compound, case, method, remark, result
dissociation of adsorbed cyclo[CH2CH2CH2CH2CHCH] into cyclo[CH2CH2CH2CHCHCH]* and H* on Ru(10-15), -, RPBE//rev-vdW-DF2, -, activation barrier from the adsorbed reactant 0.09 eV; energy of the transition state relative to the gas-phase reactant -0.52 eV
surface reaction CCHCHCHC(C)O_ads → CCHCHCC(C)O_ads + H_ads on single-crystal Ir(211), -, rev-vdW-DF2, this method missed its lab check, activation barrier from the adsorbed reactant 0.82 eV
surface reaction MoHCl4_ads → MoCl4_ads + H_ads on single-crystal Mo(110), -, RPBE//rev-vdW-DF2, the saddle is mainly another motion than the bond's breaking, activation barrier from the adsorbed reactant 0.29 eV
"loss of one H atom from adsorbed H2O to the surface, forming OH* and H*, on Si-terminated TiSi2 (C54) (111)", -, RPBE//rev-vdW-DF2, -, activation barrier from the adsorbed reactant 0.56 eV; energy of the transition state relative to the gas-phase reactant 0.61 eV
dissociation step *CH3C(CH2)(CH3)N → *CH3C(CH3)N + *CH2 on the (110) facet of W, -, rev-vdW-DF2, this method missed its lab check, activation barrier from the adsorbed reactant 0.55 eV
the reaction CH3NCH2* → CH3NCH* + H* on Al-terminated Al3Ti(110), -, optB88-vdW//rev-vdW-DF2, the same calculation in rev-vdW-DF2 missed its lab check, activation barrier from the adsorbed reactant 0.57 eV; energy of the transition state relative to the gas-phase reactant -0.86 eV
reaction Ti(N(CH3)2)2(HCl)NCl* → Ti(N(CH3)2)2NCl* + HCl* on N/Ti-terminated TiN(100), -, rev-vdW-DF2, "this method missed its lab check; the barrier may be far too high, as the path may not begin at the reactant's lowest pose; a reactant or product has no intact minimum", activation barrier from the adsorbed reactant 0.81 eV
elementary step AlH3F* + * → AlH3* + F* on Al3Ta(110) with Al termination, -, r2SCAN+rVV10//rev-vdW-DF2, "the same calculation in rev-vdW-DF2 missed its lab check; only an estimate, as no saddle converged", activation barrier from the adsorbed reactant 0.27 eV
the reaction Rh(cod)* → Rh(cyclo[CH2CH2CHCHCH2CHCHCH])* + H* on Rh(111) precovered with 4.0 N per nm², "1.01 nm² cell, cod: 1,5-cyclooctadiene", rev-vdW-DF2, "this method missed its lab check on clean surfaces' barriers; the barrier may be too low, as DFT didn't follow the whole path", "activation barrier from the adsorbed reactant 1.10 eV; reverse activation barrier from the separately adsorbed products 0.56 eV; energy of the transition state less that on the clean surface, both relative to the gas -0.17 eV"
reaction Mo(C6H6)* → Mo* + C6H6* on Si-terminated hexagonal MoSi2(10-11), -, rev-vdW-DF2, this method missed its lab check; the saddle has no imaginary mode on a rigid slab; a much lower path may exist; DFT didn't follow the whole path, activation barrier from the adsorbed reactant 2.90 eV
"BN* → B* + N* step on Si-terminated RhSi(011), a MnP-type structure indexed with b < a < c", -, RPBE//rev-vdW-DF2, -, activation barrier from the adsorbed reactant 2.76 eV
reaction HiPr-amd* → iPr-amd* + H* on Co/Si-terminated CoSi2(110), "HiPr-amd: N,N'-diisopropylacetamidine, iPr-amd: N,N'-diisopropylacetamidinate", r2SCAN+rVV10//rev-vdW-DF2, the same calculation in rev-vdW-DF2 missed its lab check, activation barrier from the adsorbed reactant 0.77 eV; energy of the transition state relative to the gas-phase reactant -1.27 eV
CH2CH* → CH2* + CH* on Al/Sc-terminated Al3Sc(111), -, rev-vdW-DF2, this method missed its lab check, activation barrier from the adsorbed reactant 0.97 eV
"CNH* -> CN* + H* on PtSi(011) with Si termination, in the b < a < c setting", -, r2SCAN+rVV10//rev-vdW-DF2, the same calculation in rev-vdW-DF2 missed its lab check; the saddle is mainly another motion than the bond's breaking, activation barrier from the adsorbed reactant 0.26 eV